Calculated properties

Tl₂PdCl₃Br in #38, point defect Pb_Tl, 1/8 substitution by DFT (PBEsol) -> substitutional energy 0.11 eV
SnSiGe₂ in #26, point defect Pb_Sn (site 1 of 2), 1/8 substitution by vdW-DF3-opt1 (remark: doubtful: it includes the strain energy of another functional's geometry) -> substitutional energy 0.61 eV
Ti₂As in #62, point defect Sn_As, 1/8 substitution by r2SCAN-L -> substitutional energy 2.22 eV
hexagonal BaTiO₃, point defect Ag_Ti (site 1 of 2), 1/6 substitution by r2SCAN+D3(BJ)-ATM (remark: doubtful: the cell's symmetry or starting geometry may have kept it from a lower structure) -> substitutional energy 11.63 eV